InNb$_{2}$C MAX phase, wavelength: 633, thickness: 10 by r2SCAN, for the best-conducting or the mean polarisation => lowest plasmon excitation energy (polarization-averaged or polarized along the best-conducting direction) 17.50 eV